First-principles data

compound & case & functional & energy of the S = 1 state relative to the S = 2 state [kJ/mol] & energy of the S = 0 state relative to the S = 2 state [kJ/mol] \\
\hline
gaseous Fe(C8H15N2O)2 (C8H15N2O has SMILES CC([O-])=C(C)N=NC(C)(C)C) & from the crystal structure (P21, Z = 6, primitive cell) & r2SCAN on an unrelaxed geometry taken from a crystal & 84 & 154 \\